First-principles data

Formula  Space group  Case  Method  Remark  Result
wolframite InTaO4  P2/c  +1% biaxial strain in the (001) plane  PET-OMat-S (machine-learned potential)  -  E(ε) − E(0) 2.030 meV per atom; average in-plane stress (σxx + σyy)/2 (tensile > 0) 2.566 GPa
Ti2NbVSi4  Pmmm, #47  -3% (010) biaxial strain  PET-OMat-S (machine-learned potential)  -  E(ε) − E(0) 27.33 meV per atom; average in-plane stress (σxx + σyy)/2 (tensile > 0) -10.79 GPa
MoRu3  Pmm2  -1% uniaxial strain along [010]  PET-OMat-S (machine-learned potential)  -  E(ε) − E(0) 1.775 meV per atom; uniaxial stress (tension positive) -4.008 GPa
chalcopyrite CdGeP2  I-42d, #122  +3% (001) biaxial strain  GGA-PBEsol  -  E(ε) − E(0) 11.13 meV per atom; average in-plane stress (σxx + σyy)/2 (tensile > 0) 2.623 GPa
CrIr3  P63/mmc  +1.5% uniaxial strain along [0001]  SevenNet-l3i5 (machine-learned potential)  -  E(ε) − E(0) 3.613 meV per atom; uniaxial stress (tension positive) 5.620 GPa
MnFe3Ni12  P4/mmm, #123  uniaxial strain ε = +0.5% along [110]  MEAM (force field)  -  E(ε) − E(0) 0.205 meV per atom; uniaxial stress (tension positive) 1.159 GPa
SnCd3STe3  P3m1, #156  -1.6% (11-20) biaxial strain  GGA-PBEsol  -  E(ε) − E(0) 2.489 meV per atom; average in-plane stress (σxx + σyy)/2 (tensile > 0) -0.710 GPa
Mn3Pt4Ni4  Immm  -2.25% biaxial strain in the (001) plane  SevenNet-l3i5 (machine-learned potential)  not the ground state; doubtful: it relaxed to a cell whose proportions differ from the given one's by over 8%  E(ε) − E(0) 10.34 meV per atom; average in-plane stress (σxx + σyy)/2 (tensile > 0) -5.446 GPa
CdZn3SnO6  R3m, #160  under +4.5% shear between [1-100] and [0001]  SevenNet-0 (machine-learned potential)  -  E(ε) − E(0) 2.589 meV per atom; shear component of the stress tensor 1.401 GPa
lakargiite (CaZrO3)  -  uniaxial strain ε = +1.6% along [010]  rigid-ion Morse (force field)  -  E(ε) − E(0) 3.147 meV per atom; uniaxial stress (tension positive) 4.803 GPa
ferroelectric perovskite CdTiO3  Pna21, #33  -1.5% (010) biaxial strain  GGA-PBEsol  -  E(ε) − E(0) 4.605 meV per atom; average in-plane stress (σxx + σyy)/2 (tensile > 0) -4.511 GPa
quaternary Heusler MnFeCoGa  F-43m  +0.75% biaxial strain in the (001) plane  MACE-MPA-0 (machine-learned potential)  -  E(ε) − E(0) 0.684 meV per atom; average in-plane stress (σxx + σyy)/2 (tensile > 0) 1.239 GPa
Ga5N4P  I-4m2, #119  -0.5% (001) biaxial strain  SevenNet-0 (machine-learned potential)  -  E(ε) − E(0) 0.320 meV per atom; average in-plane stress (σxx + σyy)/2 (tensile > 0) -0.762 GPa
InGa3Al4N2P6  Cm, #8  under +3.6% shear between [100] and [010]  r²SCAN  -  E(ε) − E(0) 3.012 meV per atom; shear component of the stress tensor 1.425 GPa
ZnGa2Se4  Fd-3m, #227  uniaxial strain ε = -4.5% along [110]  PET-OMat-S (machine-learned potential)  -  E(ε) − E(0) 10.15 meV per atom; uniaxial stress (tension positive) -3.297 GPa
HfNbF6  Fm-3m, #225  -1% (111) biaxial strain  CHGNet 0.3.0 (machine-learned potential)  -  E(ε) − E(0) 0.190 meV per atom; average in-plane stress (σxx + σyy)/2 (tensile > 0) -0.055 GPa